hafnia (Pca21), Mg on the Hf site neighboring Sc on the Hf site, charge 0, spin 1/2, about C1 symmetry, nucleus: Hf with 7 O at 2.03 to 2.26 Å, 4.61 Å from the atom with the most spin / PBEsol on HSE06 geometries (remark: a lower, rearranged state exists; the electron may be partly the host's own) / net spin on the atom (in its Voronoi cell): 0.001 electrons
4H-silicon carbide, O on the C site neighboring Ti on the Si site, 4H polytype, charge +1, spin 1/2, on the hexagonal site of C and the quasi-cubic site of Si, about Cs symmetry, nucleus: Si with 3 C at 1.83 to 1.86 Å and 1 O at 1.92 Å, 3.04 Å from the atom with the most spin / r²SCAN on HSE06 geometries / net spin on the atom (in its Voronoi cell): 0.009 electrons